Calculated properties

alpha-Al2O3, Al-site Os (Os_Al), charge +2, spin 3/2, about C3 symmetry, nucleus: Os with 6 O at 1.91 to 1.96 Å, part of the defect and with the most spin
functional: HSE06 hybrid DFT
remark: transition-metal guests' couplings missed their lab check; much of the isotropic part may be the PAW potential's error; the PAW potential made test molecules' isotropic parts too large; the orbital term is left out, and may be large; the isotropic part lacks core polarization; in a test radical the isotropic part was over 25% off the all-electron value
¹⁸⁹Os HFC constant a_iso: -328 MHz